Crystal	Symmetry	Case	Method	Result
ordered In0.5Ga0.5Se	P3m1	-	LDA	computed band gap 0.3 eV
LaHO2	P21/m	-1.5% biaxial strain in the (001) plane	PBE+D3	mh* (harmonic average over directions) 2.861 mₑ
In4Al2As5Sb	Cm	-	r²SCAN	E_f -0.4 eV/atom
InAl2As3	P3m1	on the lattice of InAl2Sb3	PET-OMAD-S (machine-learned potential)	bulk elastic modulus 19 GPa
VWS2Se2	P-6m2	at 2 GPa	r2SCAN+rVV10	near-Fermi-level density of states (DOS, window half-width ≈ 0.2 eV) 0.072 states/eV per atom; spin polarization ratio near the Fermi energy -44.67 %; largest atomic spin magnetic moment 1.022 μB
Ge2SbGaSe5	P3m1	-	rev-vdW-DF2	average volume per atom 24 Å³ per atom
Ga3P2As	Cc	-	PBE	ΔE relative to the Imm2 configuration -0.411 meV/atom
K2CdHgI6	P4/mmm	at 4.5 GPa	PET-MAD-S 1.6 (machine-learned potential)	average volume per atom 36 Å³ per atom
NaLiLa2Sn4O12	Pm	-	HSE06	computed band gap 3.8 eV
ordered SnS1.75Se0.25	R3m	-	HSEsol	computed minimum direct energy gap 1.687 eV
Al3PAs2	Cmc21	-1.5% uniaxial strain along [010]	PBEsol+D3	mh* (harmonic average over directions) 0.331 mₑ
RbNb2O5	Cmmm	-	r²SCAN	theoretical density 5.716 g/cc; average nearest-neighbour interatomic distance 2.108 angstrom; unit-cell edge length a 4.143 angstrom; lattice parameter b 12.53 angstrom; c 3.932 angstrom; mean distance between the niobium site and the 5 closest atoms 2.016 angstrom
NaBrF	I4/mmm	at 1.5 GPa	LDA	unit-cell edge length a 3.358 angstrom; c 18.21 angstrom; theoretical density 3.943 g/cc; average nearest-neighbour interatomic distance 2.241 angstrom; shortest Br nearest-neighbour distance 2.335 angstrom; maximum distance from Br to its first-shell neighbors 2.396 angstrom
Ta3Co5B2	P4/mbm	-	PBE	average volume per atom 11 Å³ per atom
MnCrAl2	Fm-3m	-	MACE-MPA-0 (machine-learned potential)	average volume per atom 14 Å³ per atom
Mg2VMn2O8	Pmn21	-	PBE+U	E_f -2.4 eV/atom